formula	space group	theory	remark	bulk modulus B [GPa]
tetragonal Ti2La3N6	I4/mmm	PBEsol	-	167
monoclinic HgCd4S4Te	Cm	PBEsol	-	56
tetragonal GaZn3Ca	I4mm	PBEsol	-	65
HfTa5Ir10	P2/m	SevenNet-0 (machine-learned potential)	-	282
monoclinic CoZnTe2O6	P2_1/c	r2SCAN	-	94
tetragonal KHI2	I4/mcm	HSE06	-	9
MgHg2Se2S	P1	r2SCAN	-	52
CrRu5Si4	P4/mmm	PET-OMat-S (machine-learned potential)	not the ground state	237
orthorhombic Ga2PSb	Pmc2_1	r2SCAN	-	68
orthorhombic AuYSrSe3	Cmcm	PBEsol	-	53
Cd2Zn2S3Se	R3m	SevenNet-0 (machine-learned potential)	-	57
Hf2FePdSb2	I-42d	r2SCAN	-	144